{"formula": "V_O + S near the interface of a-Al2O3 on a-InGaZnO4", "case": "0.4 Å into the amorphous Al2O3 from interface 2", "xc": "HSE06", "remark": "one site in one model; a nearby site is lower; a lower state of another sort isn't counted; includes a wider rearrangement of the stack; not checked against measurements", "binding energy (positive if bound) relative to a free S atom (charge +1 before and after) [eV]": 2.74}